DFT results

α-Al2O3 (space group R-3c), C dopant on an O site adjacent to a N dopant on an O site, charge 0, spin 1/2, about C1 symmetry, nucleus: Al with 5 O at 1.84 to 2.01 Å and 1 N at 1.92 Å, 2.81 Å from the atom with the most spin
functional: PBEsol on HSE06 geometries
remark: the sign means little, as η is near 1
e²qQ/h of ²⁷Al: 4.26 MHz

wurtzite AlN (space group P63mc), P on N's site, charge +1, spin 1/2, about C3v symmetry, nucleus: Al with 4 N at 1.86 to 1.92 Å, 4.79 Å from the atom with the most spin, mean of 3 alike
functional: PBEsol on HSE06 geometries
remark: the sign means little, as η is near 1
e²qQ/h of ²⁷Al: 5.15 MHz